Simulation summary

H2O2* → 2 OH* on PF3-precovered Mo(110) (3.6 PF3/nm²), 1.12 nm² cell; r2SCAN+rVV10//rev-vdW-DF2 (remark: the same calculation in rev-vdW-DF2 missed its lab check on clean surfaces' barriers; a lower path, on which other bonds change too, may exist; no saddle, as the path falls straight to the products; a reactant or product has no intact minimum); energy of the proposed path's top above the separately adsorbed products: 5.90 eV; energy of the proposed path's top relative to the gas-phase reactant: -1.11 eV
the reaction Si3H8* → SiH3SiH2SiH2* + H* on Ni/Si-terminated NiSi(111) precovered with 0.6 iPr-dad per nm², 1.54 nm² cell, iPr-dad: 1,4-diisopropyl-1,4-diazabutadiene; optB88-vdW//rev-vdW-DF2 (remark: the same calculation in rev-vdW-DF2 missed its lab check on clean surfaces' barriers; getting through the layer probably has a higher barrier; no saddle, as the path falls straight to the products); energy of the proposed path's top above the separately adsorbed products: 1.30 eV; energy of the proposed path's top relative to the gas-phase reactant: -0.64 eV
SiH4* → SiH3* + H* on Ru(0001) precovered with 1.3 hfac nm⁻², 1.59 nm² cell, hfac: hexafluoroacetylacetonate; rev-vdW-DF2 (remark: this method missed its lab check on clean surfaces' barriers; no saddle, as the path falls straight to the products; a reactant or product has no intact minimum); energy of the proposed path's top above the separately adsorbed products: 0.28 eV; energy of the proposed path's top relative to the gas-phase reactant: -2.96 eV